Computed values

When a sheet of PtSe2 (2L, parallel orientation, Se eclipsing Se) is calculated with PBE+D3(BJ), the IP is 5.29 eV.
We ran PBE+D3(BJ) on a sheet of ordered InTe0.5Se0.5 (parallel-stacked bilayer with Se in the hollow position) (remark: doubtful) and found that its IP is 5.07 eV.